DFT results

Q: What does DFT-r2SCAN give for Dy2Rh3Si5 (space group C2/c)?
A: The elastic constant (C44) is 81.9 GPa, the elastic constant (C55) is 75.9 GPa, the elastic constant (C66) is 94.7 GPa, the elastic constant (C15) is 13.6 GPa, the elastic constant (C25) is 1.0 GPa and the elastic constant (C35) is 0.0 GPa.

Task: estimate the r²SCAN+rVV10 result for BaZnInBi2 (space group C2/m) (remark: elastically unstable).
Answer: elastic constant (C11) 38.7 GPa, elastic constant (C12) 21.5 GPa, elastic constant (C13) 13.4 GPa, elastic constant (C22) 51.1 GPa, elastic constant (C23) 18.7 GPa and elastic constant (C33) 56.9 GPa

Q: What does DFT-r2SCAN give for Rb2In2B2P4O18H2 (space group P-1, No. 2)?
A: The elastic constant (C24) is -4.9 GPa, the elastic constant (C25) is 2.6 GPa, the elastic constant (C26) is -4.7 GPa, the elastic constant (C34) is -15.8 GPa, the elastic constant (C35) is 10.0 GPa and the elastic constant (C36) is -11.7 GPa.

Q: What does DFT-r2SCAN give for In2Cu3Pt3 (space group Pmmm, No. 47)?
A: The elastic constant (C44) is 69.3 GPa, the elastic constant (C55) is 71.0 GPa and the elastic constant (C66) is 90.4 GPa.